Calculated properties

With r2SCAN, we obtain for the N–Si complex (N_O–Si_Zr) in monoclinic zirconium oxide (charge state +3, at the O site coordinated by 3 Zr at 2.05–2.16 Å) a mean Bader charge on 2 O atoms at 1.9 Å from the defect centre of -0.88 e, a Bader effective charge of an individual O atom at a distance of 2.2 Å from the defect center of -1.48 e, a Bader effective charge of an individual O atom at a distance of 2.3 Å from the defect center of -1.48 e, a mean Bader charge on 2 O atoms at 2.7 Å from the defect centre of -1.48 e, a Bader effective charge of an individual Zr atom at a distance of 2.8 Å from the defect center of 2.63 e and a mean Bader charge on 2 O atoms at 3.1 Å from the defect centre of -1.31 e.

Calculations on the etch step (*Si)2(*SiH)Si(NH2) + HCl(g) → (*Si)2SiCl(NH2) + *SiH2 (HCl breaking the Si-Si dimer bond) on silicon (100) surface in the 2×1 reconstruction with one hydrogen atom at each end of every dimer (in-plane cell area of 1.18 nm²) with r²SCAN+rVV10 (remark: its k-points omit Γ, so the gap may be too wide) yield a slab valence band maximum (VBM) including surface states, relative to vacuum, before reaction of -4.96 eV and a lowest unoccupied orbital energy of the initial slab on the absolute vacuum scale of -3.28 eV.

With r2SCAN, we obtain for an O atom (bonded to 1 In, 1 Ga and 2 Zn; 3.10 Å from the defect) at an O vacancy holding one H (charge -1; as H on metal; the missing O was bonded to 2 In, 1 Ga and 1 Zn; nearest metals Zn at 1.7 Å, Ga at 1.7 Å, In at 2.0 Å, In at 2.3 Å and Zn at 3.2 Å) in amorphous InGaZnO4 (cooled at 3 K/ps) (remark: such values missed their lab check; a learned potential made the glass; it may ionize in a larger cell; metals trap two of the electrons, and in HSE06 such forms are almost never as stable as charge +1) a ¹⁷O C_Q of 3.08 MHz and an EFG tensor asymmetry of 0.13.

With rev-vdW-DF2, we obtain for the dissociation of CH₃CCH* into CH₂CCH* and H* on Si-terminated hexagonal MoSi₂(10-11) a C-H bond length in the transition state (breaking bond) of 1.53 angstrom, a magnitude of the TS imaginary frequency with the slab atoms held fixed of 710 cm-1, a net Bader charge on the adsorbate in the activated complex of -1.86 e and a zero-point vibrational energy correction to the forward reaction barrier of -0.16 eV.

Calculations on interstitial Ta in ZnTe (F-43m) with HSE06 (remark: a lower state may be missing; this method missed its lab check on levels) yield a zero-phonon line for hole capture in charge state +1 of 1.36 eV, a reorganization energy for hole capture by the q = +1 defect of 0.25 eV, an average phonon energy for hole capture in charge state +1 of 18 meV, a lower bound on the electron–phonon coupling strength (Huang–Rhys S) for hole capture at defect charge +1 of 14.1, a classical barrier height Eb for nonradiative h⁺ capture at q = +1 of 1.21 eV and a PL peak position for radiative hole capture by the +1 charge state of 1.11 eV.

Calculations on the reaction C2H3O2* + H2 → AcOH + H* at a full inhibitor layer of acetic acid (bound by AcOH + OH* → C2H3O2* + H2O; 4.1 per nm²) on amorphous TiO2 with 4.1 OH per nm² (1.46 nm² cell) with r²SCAN+rVV10 (remark: one patch of a glass that a learned potential made) yield a ZPE contribution to the energy of the transition state measured from the separated reactants of 0.07 eV.

Calculations on SiCl2F2 adsorbed on Si-terminated C54-TiSi2(111) with optB88-vdW//rev-vdW-DF2 (remark: the same calculation in rev-vdW-DF2 missed its lab check) yield an adsorbate binding energy (negative = attractive) of -0.41 eV and an energy of formation from HF(g), SiH₄(g), HCl(g) and H₂(g) of -4.70 eV.

With r²SCAN+rVV10, we obtain for a freestanding HfO₂ membrane with (110) faces and 6 cation layers, derived from the tetragonal P42/nmc polymorph (hkl for a 3.6 × 3.6 × 5.2 Å cell, ε_biax = +1.5%, bare, symmetry enforced) (remark: not checked against measurements) an excess energy of the equally strained parent bulk over the zero-strain bulk monoclinic polymorph (P21/c) of 148.2 meV per cation.

With PBE0-D3(BJ)//ωB97X-D3(BJ), we obtain for the gas-phase dissociative ionization e⁻ + GeCl3(NHMe) → GeCl3 + NHMe⁺ (rearranged) + 2 e⁻ (remark: not checked against measurements) an Eth (thermochemical, 0 K) of 9.25 eV.

With r²SCAN+rVV10//rev-vdW-DF2, we obtain for the reaction SiH2F* → SiH2* + F* on Ni-terminated δ-Ni2Si(100) (axes b < a < c) (remark: the same calculation in rev-vdW-DF2 missed its lab check) an ETS − EIS, with the adsorbed reactant as initial state of 1.38 eV.

With PBE0-D3(BJ), we obtain for the gas-phase reaction GaBr3(NCMe) → GaBr3 + MeCN (NCMe: acetonitrile) (remark: this method missed its lab check) a bond dissociation enthalpy at 298 K of 76.9 kJ mol⁻¹ and a reaction entropy at a temperature of 298 K and a pressure of 1 bar of 138 J/(mol K).

Calculations on gaseous MgF with PBE0-D3(BJ) yield an interatomic distance between the central magnesium atom and the fluorine atom of the ligand of 1.766 angstrom, a q(Mg) of the central atom, IAO of 0.94 e and a QTAIM charge on the central Mg of 0.92 e.

Calculations on the gas-phase dissociative ionization e⁻ + AlH2(iPr) → AlH(iPr)⁺ + H + 2 e⁻ with ωB97M-V//ωB97X-D3(BJ) (remark: not checked against measurements) yield an Eth (thermochemical, 0 K) of 9.94 eV.

Calculations on tricarbonyl(trimethylenemethane)ruthenium adsorbed on a full inhibitor layer of HCOOH (bound by HCOOH + OH* → CHO2* + H2O; 4.1 per nm²) on amorphous SiO₂ film surface with an areal OH density of 4.1/nm² (surface cell area 1.45 nm², p = 10 Pa) with transition-state theory on rev-vdW-DF2//r²SCAN+rVV10 (remark: not checked against measurements; one patch of a glass that a learned potential made; the slab has a lower form; with estimated vibrations) yield a log₁₀ of the equilibrium fractional surface coverage of the undissociated molecule at 250 °C, reactions excluded of -10.0.

Calculations on a Mo-on-Ga substitution (Mo_Ga) in monoclinic gallia (lowest-energy structure taken separately for each charge) with r2SCAN (remark: not checked against measurements) yield a relaxation volume ΔV_rel of the +2 charge state, Fermi energy at the valence band edge of 4.3 Å3 and a relaxation volume of the defect with charge +2, electron chemical potential at the CBM of 18.7 Å3.

Calculations on a surface O atom (bonded to H and 2 Al, and to Ga of the adsorbate; donating 2 H bonds to O; 0.1 Å above the adsorbate-free surface's top heavy atom) beside intact adsorbed GaEt3 on hydroxylated α-Al2O3(0001), with 15.3 bridging OH per nm² (coverage 0.73 per nm²) with r²SCAN ΔSCF on r²SCAN+rVV10 geometries (remark: its lab check passed, but had no case like this) yield an EB(O 1s) (adsorbate-free surface E_vac = 0, calibrated to one experimental line) of 535.95 eV, a ΔEB(O 1s) relative to the substrate line of 1.71 eV, an initial-state contribution to the O 1s core-level shift relative to the substrate peak of 1.49 eV and a relaxation contribution to the O 1s chemical shift with respect to the substrate peak of 0.22 eV.